First-principles data

Within HSEsol, a (10-10)-oriented surface of rhombohedral Y4PdZn2Al (space group R-3m) (7.2 Å film) (remark: doubtful: it includes the strain energy of another functional's geometry) is found to have a surface energy σ of 1.36 J/m².
Within DFT (r2SCAN), cubic KReF6 (space group Fm-3m) is found to have a length of lattice vector a of 9.036 Å, a mass density of 3.055 g/cm^3, an avg. NN distance rNN of 1.992 Å and an avg. NN distance (F) of 1.904 Å.
Within r2SCAN+SOC, a (100)-oriented surface of tetragonal Rh2Pd (space group I4/mmm) (5.4 Å film) is found to have a calculated band gap of 0.00 eV.
Within BEEF-vdW, tetragonal La2MoO6 (space group I4_1/acd) (remark: doubtful: it includes the strain energy of another functional's geometry) is found to have a formation energy of -3.04 eV atom⁻¹.
A (110)-oriented surface of tetragonal MnFe2CoNi2 (space group P4mm) (6.9 Å film) was studied in hybrid DFT (HSE06), where its calculated band gap equals 0.00 eV.
Within hybrid DFT (HSE06), a copper dopant on a selenium site (Cu_Se) (site 1 of 2) in gamma-indium(II) selenide (space group R3m) (1 in 14) (remark: doubtful: it includes the strain energy of another functional's geometry) is found to have a substitution energy E_sub of 3.76 eV.
Within DFT (r2SCAN), a (11-20)-oriented surface of rhombohedral Sc2Au4ZnGa (space group R-3m) (9.2 Å film) is found to have a calculated band gap of 0.00 eV.
Hf2Nb4CN5 (space group P3m1) was studied in HSE03, where its electronic DOS in a window of about ±0.4 eV centered on the Fermi energy equals 0.262 states/eV per atom.
orthorhombic titanium monoaluminide (space group Pmma) was studied in DFT (r2SCAN), where its length of lattice vector a equals 5.825 Å, its b-axis length equals 3.902 Å and its unit cell dimension c equals 5.718 Å.
Sr2RhH5 (space group I4mm) was studied in PET-OMat-S (machine-learned potential), where its mean atomic volume equals 13.9 Å³ per atom.
A gallium dopant on an indium site (Ga_In) (site 2 of 6) in trigonal In6Se5S (space group P3m1) (1 in 18) was studied in r2SCAN+D3(BJ)-ATM, where its calculated maximum bandgap in the neighbourhood of the Fermi energy equals 0.882 eV and its calculated ε(lowest unoccupied) − ε(highest occupied) equals 0.882 eV.
A palladium dopant on a copper site (Pd_Cu) in hexagonal Nb2CuAl3 (space group P6_3/mmc) (8.33% Pd) was studied in DFT-PBEsol, where its electronic DOS in a window of about ±0.4 eV centered on the Fermi energy equals 0.369 states/eV per atom.
Sc substituting for Ta in TaO2 (space group I41/a) (1 in 8) was studied in vdW-DF-cx (remark: doubtful: it includes the strain energy of another functional's geometry), where its substitution energy E_sub equals -2.95 eV.
A sheet of rhombohedral tin(IV) sulfide (space group R-3m) (3 layers) was studied in DFT (LDA), where its electron affinity (EA) equals 5.52 eV. In the lab, SnS2 (P-3m1) shows an electron affinity of 4.16 eV (single crystal, 300 K, slight surface contamination, possible band bending, XPS and IPES).
Within DFT-PBEsol, cubic TiVFeCo (space group F-43m) is found to have an electronic DOS in a window of about ±0.4 eV centered on the Fermi energy of 1.087 states/eV per atom, a spin polarization P close to the Fermi level of 37.89 % and a maximum local spin moment of 1.040 μB.
A (110)-oriented surface of tetragonal Hg2STe (space group I-42d) (4.4 Å film) was studied in r2SCAN+SOC (remark: doubtful: it includes the strain energy of another functional's geometry), where its surface energy σ equals 0.13 J/m².
A neutral B interstitial in TaSnSe2 (space group P63/mmc) (32-atom cell) was studied in hybrid DFT (HSE06) (remark: doubtful: the cells may differ in a second way, such as a distortion that only some of them made, so their differences needn't come from the stated change), where its electronic DOS in a window of about ±0.4 eV centered on the Fermi energy equals 0.171 states/eV per atom.
A lanthanum dopant on a radium site (La_Ra) in rock-salt radium oxide (1 in 16) was studied in DD-r2SCANH (remark: doubtful), where its total magnetic moment per cell equals 0.000 μB and its maximum local spin moment equals 0.000 μB.
pyrochlore Y2Mo2O7 was studied in DFT (r2SCAN), where its electronic DOS in a window of about ±0.4 eV centered on the Fermi energy equals 0.224 states/eV per atom, its spin polarization P close to the Fermi level equals 99.98 % and its maximum local spin moment equals 1.140 μB.
Neutral antisite scandium on the gallium sublattice (Sc_Ga) in rhombohedral Sc4AgZnGa2 (space group R-3m) (32-atom cell, from the pure elements) was studied in r2SCAN+SOC (remark: doubtful: it includes the strain energy of another functional's geometry), where its formation energy E_f equals 2.51 eV.
Ba3Sr2CaO6 (space group C2) was studied in rigid-ion Morse (force field), where its bulk modulus B equals 68 GPa.
A (110)-oriented surface of tetragonal NbCrN (space group P4/nmm) (4.2 Å film) was studied in DFT (r2SCAN), where its calculated band gap equals 0.00 eV.
Within DFT-PBEsol, monoclinic Sr2Ca6Si3Ge (space group Pm) is found to have a formation energy of -0.51 eV atom⁻¹.
A (001)-oriented surface of tetragonal FePt2 (space group I4/mmm) (22.6 Å film) was studied in hybrid DFT (HSE06), where its E_vac − EF equals 5.12 eV.
Within HISS, tetragonal Zr3TiPt4Pd8 (space group I4/mmm) (remark: doubtful: the average over energy may be far from the value at the Fermi level itself, and can even change the other way) is found to have an electronic DOS in a window of about ±0.4 eV centered on the Fermi energy of 0.241 states/eV per atom.
A (110) film of ScPt2In (about 7 Å thick, with Al for the outermost In) was studied in v2-sregTM (remark: doubtful), where its E_vac − EF equals 4.36 eV.
A germanium dopant on a phosphorus site (Ge_P) in monoclinic nickel phosphorus triselenide (space group C2/m) (1 in 6) was studied in vdW-DF-cx (remark: not the ground state; doubtful: the moment doesn't fit the electron count, so bands are partly filled on this k-mesh), where its total magnetic moment per cell equals 8.235 μB and its maximum local spin moment equals 0.894 μB.
A (100)-oriented surface of orthorhombic MgCd2O3 (space group Cmc2_1) (15.8 Å film) was studied in DFT-PBEsol, where its surface energy σ equals 0.93 J/m².
Within DFT (r2SCAN), a (010) film of InAuZrTe3 (about 8 Å thick (on the ordered crystal's own axes), with Ag for the outermost In) is found to have an electronic DOS in a window of about ±0.2 eV centered on the Fermi energy of 0.245 states/eV per atom.
rhombohedral Sc2SbS (space group R-3m) was studied in r2SCAN+rVV10+SOC (remark: doubtful: it includes the strain energy of another functional's geometry), where its formation energy equals -1.63 eV atom⁻¹.
Within DFT (LDA), a zinc dopant on a calcium site (Zn_Ca) in calcium metagermanate perovskite (space group Pnma) (12.5% Zn) is found to have a calculated maximum bandgap in the neighbourhood of the Fermi energy of 2.466 eV and a calculated ε(lowest unoccupied) − ε(highest occupied) of 2.466 eV.
Within DFT-PBEsol, monoclinic Ba2Ca2Sn2AsP3 (space group Cm) is found to have a mean atomic volume of 27.9 Å³ per atom.